α-cristobalite SiO₂(101) slab terminated by 4.9 single Si–OH groups per nm² of surface, etch step (*O)3SiBr + HCl(g) → (*O)2SiBrCl + *OH (HCl breaking the Si-O back bond), 1.63 nm² cell by transition-state theory on HSE06-D3(BJ)//r2SCAN+rVV10 with a ωB97M-V cluster correction (remark: r2SCAN+rVV10 missed its lab check on barriers) => log10 of the rate of crossing the barrier in s⁻¹ (from the gas at 1 Torr, per free site, 25 °C) -23.9, log10 of the rate of crossing the barrier in s⁻¹ (from the gas at 1 Torr, per free site, 250 °C) -12.8, log10 of the rate of crossing the barrier in s⁻¹ (from the gas at 1 Torr, per free site, 600 °C) -6.9, log10 of the rate constant of crossing the barrier in s⁻¹ (from the adsorbed state, 25 °C) -19.2, log10 of the rate constant of crossing the barrier in s⁻¹ (from the adsorbed state, 250 °C) -5.9, log10 of the rate constant of crossing the barrier in s⁻¹ (from the adsorbed state, 600 °C) 1.1
a-InGaZnO₄ (6.9 OH/nm²), Zn atom (bonded to 2 C, and to O of the surface) of intact adsorbed ZnMe2, coverage 0.86 per nm² by HSE06 ΔSCF on r2SCAN+rVV10 geometries (remark: its lab check passed, but had no case like this; one small patch, and a learned potential made the glass; the surface is metastable, as it has a lower form) => core-level Zn 2p3/2 binding-energy shift (relative to the substrate's own line) 0.57 eV